Calculated properties

[r2SCAN+rVV10] amorphous HfO₂ surface at a coverage of 6.7 F atoms per nm², surface F atom (bonded to Hf; 1.8 Å below the adsorbate-free surface's top heavy atom) beside intact adsorbed H2S, θ = 0.84 nm⁻² (remark: one small patch, and a learned potential made the glass; the surface is metastable, as it has a lower form): length of the F–Hf bond = 1.96 angstrom
[r2SCAN] HfSiO₄ (#141), F atom occupying an O lattice site next to an O monovacancy, Cs-symmetric defect, net charge -1: defect bond length d_F-Hf (shortest) = 2.059 angstrom, net spin magnetic moment = 0 μ_B